Task: estimate the DFT-r2SCAN result for Y-doped layered hexagonal Al0.67Sc0.33N (16.7% of cation sites, layers held flat) (unstressed, disorder represented by a single Al24Sc16Y8N48 quasirandom cell) (remark: not checked against measurements).
Answer: a 3.542 Å and c lattice parameter 4.490 Å

In the lab, SrAg2Si2 (I4/mmm) shows a = 4.38, c = 10.48 Å (ThCr2Si2 type, X-ray diffraction).
Task: estimate the RPBE result for SrAg2Si2 [I4/mmm].
Answer: lattice constant a 4.4664 Å and unit-cell parameter c 10.6416 Å